First-principles data

Ga3Rh (space group Cmcm) / r2SCAN+D4 / current spin polarization P (majority minus minority) 0.0 % / root-mean-square band velocity at E_F 6.18 10⁵ m/s / lowest Drude plasma frequency in any crystal direction 4.16 eV / maximum plasma frequency 4.68 eV / ρλ product 17.0 10⁻¹⁶ Ω m² / ρ_0λ along the optimal transport axis 16.3 10⁻¹⁶ Ω m²
Nb4C2PBr2 (space group R3m) / r2SCAN+rVV10 / current spin polarization P (majority minus minority) 0.0 % / root-mean-square band velocity at E_F 5.33 10⁵ m/s / lowest Drude plasma frequency in any crystal direction 0.94 eV / ρλ product 19.5 10⁻¹⁶ Ω m² / ρ_0λ along the optimal transport axis 13.4 10⁻¹⁶ Ω m² / product of bulk resistivity and mean free path along the least favourable axis 205.9 10⁻¹⁶ Ω m²
Sn2Sc4Ge (space group I-42d) / DFT-r2SCAN / current spin polarization P (majority minus minority) 0.0 % / lowest Drude plasma frequency in any crystal direction 0.80 eV / max. eigenvalue of the ω_p tensor 0.84 eV / ρλ product 175.4 10⁻¹⁶ Ω m² / ρ_0λ along the optimal transport axis 172.5 10⁻¹⁶ Ω m² / product of bulk resistivity and mean free path along the least favourable axis 181.3 10⁻¹⁶ Ω m²
ScCd3 (space group P63/mmc) / DFT-r2SCAN / current spin polarization P (majority minus minority) 0.0 % / lowest Drude plasma frequency in any crystal direction 4.44 eV / max. eigenvalue of the ω_p tensor 4.58 eV / ρλ product 14.5 10⁻¹⁶ Ω m² / ρ_0λ along the optimal transport axis 13.0 10⁻¹⁶ Ω m² / product of bulk resistivity and mean free path along the least favourable axis 15.4 10⁻¹⁶ Ω m²
IrTa (space group I4_1/amd) / DFT-r2SCAN / current spin polarization P (majority minus minority) 0.0 % / lowest Drude plasma frequency in any crystal direction 4.89 eV / max. eigenvalue of the ω_p tensor 5.26 eV / ρλ product 11.7 10⁻¹⁶ Ω m² / ρ_0λ along the optimal transport axis 11.5 10⁻¹⁶ Ω m² / product of bulk resistivity and mean free path along the least favourable axis 12.1 10⁻¹⁶ Ω m²
GaV3Ta2 (space group P6_3/mmc) / DFT-r2SCAN / current spin polarization P (majority minus minority) 0.0 % / lowest Drude plasma frequency in any crystal direction 3.37 eV / max. eigenvalue of the ω_p tensor 3.63 eV / ρλ product 11.3 10⁻¹⁶ Ω m² / ρ_0λ along the optimal transport axis 10.6 10⁻¹⁶ Ω m² / product of bulk resistivity and mean free path along the least favourable axis 11.7 10⁻¹⁶ Ω m²
Chevrel phase Mo6LiSe8 (space group R-3) / DFT-r2SCAN / current spin polarization P (majority minus minority) 14 % / lowest Drude plasma frequency in any crystal direction 1.16 eV / max. eigenvalue of the ω_p tensor 1.39 eV / ρλ product 49.4 10⁻¹⁶ Ω m² / ρ_0λ along the optimal transport axis 47.4 10⁻¹⁶ Ω m² / product of bulk resistivity and mean free path along the least favourable axis 54.0 10⁻¹⁶ Ω m²
Hf4RaS8 (space group R3m) / DFT-r2SCAN / current spin polarization P (majority minus minority) 0.0 % / max. eigenvalue of the ω_p tensor 3.53 eV / ρλ product 31.0 10⁻¹⁶ Ω m² / ρ_0λ along the optimal transport axis 20.7 10⁻¹⁶ Ω m² / root-mean-square band velocity at E_F 5.05 10⁵ m/s
RuIr3B (space group P3m1) / DFT-PBEsol / current spin polarization P (majority minus minority) 0.0 %
Ag5NaSe (space group P4/nmm) / r2SCAN+rVV10 / current spin polarization P (majority minus minority) 0.0 % / root-mean-square band velocity at E_F 8.36 10⁵ m/s / lowest Drude plasma frequency in any crystal direction 1.65 eV / ρλ product 26.2 10⁻¹⁶ Ω m² / ρ_0λ along the optimal transport axis 19.1 10⁻¹⁶ Ω m² / product of bulk resistivity and mean free path along the least favourable axis 101.4 10⁻¹⁶ Ω m²
CdPdCa (space group Pnma) / DFT-r2SCAN / current spin polarization P (majority minus minority) 0.0 % / plasma energy ratio max(ħω_p)/min(ħω_p) 1.08
RhTe3 (space group C2/m) / r2SCAN+D4 / current spin polarization P (majority minus minority) 0.0 % / root-mean-square band velocity at E_F 4.73 10⁵ m/s / lowest Drude plasma frequency in any crystal direction 1.40 eV / maximum plasma frequency 3.37 eV / ρλ product 34.0 10⁻¹⁶ Ω m² / ρ_0λ along the optimal transport axis 23.5 10⁻¹⁶ Ω m²
L21 InTiCu2 / DFT-r2SCAN / current spin polarization P (majority minus minority) 0.0 % / lowest Drude plasma frequency in any crystal direction 4.53 eV / max. eigenvalue of the ω_p tensor 4.53 eV / ρλ product 12.4 10⁻¹⁶ Ω m² / ρ_0λ along the optimal transport axis 12.4 10⁻¹⁶ Ω m² / product of bulk resistivity and mean free path along the least favourable axis 12.4 10⁻¹⁶ Ω m²
BaIr (space group P63/mmc) / DFT-PBEsol / current spin polarization P (majority minus minority) 0.0 % / range of the plasma energy ħω_p over all directions (highest minus lowest) 6.29 eV
Ni2SbTe2 (space group R-3m) / r2SCAN+rVV10 / current spin polarization P (majority minus minority) 0.0 % / root-mean-square band velocity at E_F 6.24 10⁵ m/s / lowest Drude plasma frequency in any crystal direction 5.33 eV / ρλ product 8.8 10⁻¹⁶ Ω m² / ρ_0λ along the optimal transport axis 8.0 10⁻¹⁶ Ω m² / product of bulk resistivity and mean free path along the least favourable axis 10.7 10⁻¹⁶ Ω m²
W3RbO9 (space group P6/mmm) / DFT-r2SCAN / current spin polarization P (majority minus minority) 0.0 % / lowest Drude plasma frequency in any crystal direction 2.83 eV / max. eigenvalue of the ω_p tensor 4.72 eV / ρλ product 31.6 10⁻¹⁶ Ω m² / ρ_0λ along the optimal transport axis 18.4 10⁻¹⁶ Ω m² / product of bulk resistivity and mean free path along the least favourable axis 49.2 10⁻¹⁶ Ω m²
In4NiSr (space group Cmcm) / DFT-r2SCAN / current spin polarization P (majority minus minority) 0.0 % / lowest Drude plasma frequency in any crystal direction 3.94 eV / max. eigenvalue of the ω_p tensor 5.89 eV / ρλ product 16.6 10⁻¹⁶ Ω m² / ρ_0λ along the optimal transport axis 12.1 10⁻¹⁶ Ω m² / product of bulk resistivity and mean free path along the least favourable axis 24.0 10⁻¹⁶ Ω m²
NiYSi3 (space group Cmmm) / DFT-r2SCAN / current spin polarization P (majority minus minority) 0.0 % / lowest Drude plasma frequency in any crystal direction 2.61 eV / max. eigenvalue of the ω_p tensor 4.88 eV / ρλ product 20.4 10⁻¹⁶ Ω m² / ρ_0λ along the optimal transport axis 15.4 10⁻¹⁶ Ω m² / product of bulk resistivity and mean free path along the least favourable axis 49.0 10⁻¹⁶ Ω m²
CuSe2 (space group Pnnm) / DFT-r2SCAN / current spin polarization P (majority minus minority) 0.0 %
GaY3Ge2 (space group Cmcm) / DFT-PBE / current spin polarization P (majority minus minority) 0.0 % / plasma energy ratio max(ħω_p)/min(ħω_p) 2.58
TaBaN2 (space group P4/nmm) / r2SCAN+rVV10 / current spin polarization P (majority minus minority) 0.0 % / root-mean-square band velocity at E_F 3.78 10⁵ m/s / lowest Drude plasma frequency in any crystal direction 2.98 eV / ρλ product 17.1 10⁻¹⁶ Ω m² / ρ_0λ along the optimal transport axis 16.0 10⁻¹⁶ Ω m² / product of bulk resistivity and mean free path along the least favourable axis 19.9 10⁻¹⁶ Ω m²
TaSiAs (space group P4/nmm) / r2SCAN+rVV10 / current spin polarization P (majority minus minority) 0.0 %
Rh3YSi2 (space group Cccm) / r2SCAN+rVV10 / current spin polarization P (majority minus minority) 0.0 % / root-mean-square band velocity at E_F 5.11 10⁵ m/s / lowest Drude plasma frequency in any crystal direction 2.22 eV / ρλ product 29.6 10⁻¹⁶ Ω m² / ρ_0λ along the optimal transport axis 18.1 10⁻¹⁶ Ω m² / product of bulk resistivity and mean free path along the least favourable axis 45.8 10⁻¹⁶ Ω m²
Th3B2C3 (space group P2/m) / r2SCAN+rVV10 / current spin polarization P (majority minus minority) 0.0 % / root-mean-square band velocity at E_F 5.12 10⁵ m/s / lowest Drude plasma frequency in any crystal direction 2.14 eV / ρλ product 21.3 10⁻¹⁶ Ω m² / ρ_0λ along the optimal transport axis 15.4 10⁻¹⁶ Ω m² / product of bulk resistivity and mean free path along the least favourable axis 51.6 10⁻¹⁶ Ω m²
Y2Ga2I (space group P63/mmc) / r2SCAN+rVV10 / current spin polarization P (majority minus minority) 0.0 % / root-mean-square band velocity at E_F 4.84 10⁵ m/s / lowest Drude plasma frequency in any crystal direction 1.47 eV / ρλ product 26.4 10⁻¹⁶ Ω m² / ρ_0λ along the optimal transport axis 19.2 10⁻¹⁶ Ω m² / product of bulk resistivity and mean free path along the least favourable axis 108.1 10⁻¹⁶ Ω m²
RhLi3 (space group P-3m1) / r2SCAN+D4 / current spin polarization P (majority minus minority) 32 % / root-mean-square band velocity at E_F 6.60 10⁵ m/s / lowest Drude plasma frequency in any crystal direction 3.55 eV / maximum plasma frequency 6.72 eV / ρλ product 15.0 10⁻¹⁶ Ω m² / ρ_0λ along the optimal transport axis 8.1 10⁻¹⁶ Ω m²
IrMoSi (space group Pnma) / DFT-r2SCAN / current spin polarization P (majority minus minority) 0.0 % / lowest Drude plasma frequency in any crystal direction 1.39 eV / max. eigenvalue of the ω_p tensor 1.75 eV / ρλ product 52.5 10⁻¹⁶ Ω m² / ρ_0λ along the optimal transport axis 38.2 10⁻¹⁶ Ω m² / product of bulk resistivity and mean free path along the least favourable axis 66.5 10⁻¹⁶ Ω m²
Mo2Ti (space group P-3m1) / DFT-r2SCAN / current spin polarization P (majority minus minority) 0.0 % / lowest Drude plasma frequency in any crystal direction 5.92 eV / max. eigenvalue of the ω_p tensor 6.09 eV / average ρλ product 6.9 10⁻¹⁶ Ω m² / ρ_0λ along the optimal transport axis 6.8 10⁻¹⁶ Ω m² / product of bulk resistivity and mean free path along the least favourable axis 7.1 10⁻¹⁶ Ω m²
ZrTe3 (space group Cmcm) / DFT-r2SCAN / current spin polarization P (majority minus minority) 0.0 % / lowest Drude plasma frequency in any crystal direction 0.61 eV / max. eigenvalue of the ω_p tensor 5.67 eV / ρλ product 20.9 10⁻¹⁶ Ω m² / ρ_0λ along the optimal transport axis 14.0 10⁻¹⁶ Ω m² / product of bulk resistivity and mean free path along the least favourable axis 636.2 10⁻¹⁶ Ω m²
WNb3S8 (space group R3m) / DFT-r2SCAN / current spin polarization P (majority minus minority) 0.0 % / lowest Drude plasma frequency in any crystal direction 0.66 eV / max. eigenvalue of the ω_p tensor 3.15 eV / ρλ product 20.7 10⁻¹⁶ Ω m² / ρ_0λ along the optimal transport axis 14.1 10⁻¹⁶ Ω m² / product of bulk resistivity and mean free path along the least favourable axis 371.9 10⁻¹⁶ Ω m²
CaPd2Ge2 (space group I4/mmm) / DFT-r2SCAN / current spin polarization P (majority minus minority) 0.0 % / lowest Drude plasma frequency in any crystal direction 5.28 eV / max. eigenvalue of the ω_p tensor 5.84 eV / ρλ product 11.2 10⁻¹⁶ Ω m² / ρ_0λ along the optimal transport axis 11.0 10⁻¹⁶ Ω m² / product of bulk resistivity and mean free path along the least favourable axis 11.5 10⁻¹⁶ Ω m²
Th3PtCd5 (space group P-6) / DFT-r2SCAN / current spin polarization P (majority minus minority) 0.0 % / lowest Drude plasma frequency in any crystal direction 2.07 eV / max. eigenvalue of the ω_p tensor 3.09 eV / ρλ product 30.8 10⁻¹⁶ Ω m² / ρ_0λ along the optimal transport axis 19.3 10⁻¹⁶ Ω m² / product of bulk resistivity and mean free path along the least favourable axis 44.1 10⁻¹⁶ Ω m²